First-principles data

* ordered W₀.₇₅Mo₀.₂₅S₁.₅Te₀.₅ in Pm, +0.75% equibiaxial strain in (001): r²SCAN+D3(BJ) direction-averaged hole mass m_h (harmonic mean) 0.809 m0, energy difference ΔE with respect to the unstrained lattice 1.610 meV atom⁻¹, mean in-plane normal stress in the tension-positive convention 1.800 GPa